Simulation summary

- B<sub>4</sub>C (space group Cm, monoclinic), Mo interstitial defect (Mo<sub>i</sub>): HSE (remark: a lower state may be missing; less sure for a partly filled d or f shell; the host's gap may be too narrow; this method missed its lab check) transition level above valence band (0/-1) 2.66 eV, transition level below conduction band (0/-1) 1.13 eV, transition level above valence band (-1/-2) 3.01 eV, transition level below conduction band (-1/-2) 0.79 eV
- gaseous Ru(N2)⁻, doublet, anion of: (dinitrogen)ruthenium: B2GP-PLYP-D3(BJ)//ωB97X-D3(BJ) electronic energy of the quartet relative to the doublet 0.36 eV
- amorphous Al2O3 with 7.2 OH per nm², surface O atom (bonded to H and Al, and to Si of the adsorbate; 0.5 Å below the adsorbate-free surface's top heavy atom) beside intact adsorbed SiI4, coverage 0.90 per nm²: HSE06 ΔSCF on r²SCAN+rVV10 geometries (remark: its lab check passed, but had no case like this; one small patch, and a learned potential made the glass; the surface is metastable, as it has a lower form; at best metastable, as a reacted form is lower) core-level O 1s binding energy (from the vacuum level of the adsorbate-free surface, calibrated to one measured line) 537.21 eV, core-level O 1s binding-energy shift (relative to the substrate's own line) 1.22 eV
- SiOCH, modeled as methylated amorphous SiO<sub>2</sub> with 2.8 Si-CH<sub>3</sub> and 1.4 OH per nm², bis(ethylcyclopentadienyl)ruthenium adsorbed on a full inhibitor layer of HCOOH (bound by HCOOH + OH* → CHO2* + H2O; 1.4 per nm²), less one molecule per cell,, 1.45 nm² surface unit cell, gas-phase pressure of 10 Pa: transition-state theory on HSE06-D3(BJ)//r²SCAN+rVV10 (remark: not checked against measurements; one patch of a glass that a learned potential made; the slab may have a lower form; with estimated vibrations) log10 of the equilibrium fractional coverage by the intact molecule, ignoring reactions (250 °C) -7.8
- monoclinic ZrO2 (space group P21/c), Co on Zr's site, net spin 5 μB at charge 0 and 4 μB at charge -1: r²SCAN (remark: the spin is unsure; this method missed its lab check) transition level above valence band (0/-1) 0.61 eV, transition level below conduction band (0/-1) 3.54 eV
- amorphous In-Ga-Zn oxide (In:Ga:Zn = 5:1:3), O atom (bonded to 1 In, 1 Ga and 2 Zn at 1.85 to 2.47 Å), defect-free, quenched sample 2: r²SCAN with semicore states (remark: such values missed their lab check; a learned potential made the glass) quadrupole coupling C_Q of ¹⁷O -4.45 MHz
- amorphous In-Ga oxide (In:Ga = 3:1), In atom (bonded to 4 O and 2 H; to 5 O without the defect; 1.91 Å from the defect) at an O vacancy holding two H (charge 0; as two H on metals; the missing O was bonded to 3 In; nearest metals In at 1.9 Å, In at 2.1 Å, In at 2.1 Å, In at 3.7 Å and In at 3.7 Å): HSE06 on r²SCAN geometries (remark: such values missed their lab check, which had only other elements; a learned potential made the glass) quadrupole coupling C_Q of ¹¹⁵In -289 MHz
- ion-pair production in the gas phase (e + MgI<sub>2</sub> → MgI⁺ + I⁻ + e): PBE0-D3(BJ)//ωB97X-D3(BJ) (remark: not checked against measurements) thermochemical threshold energy at 0 K 7.86 eV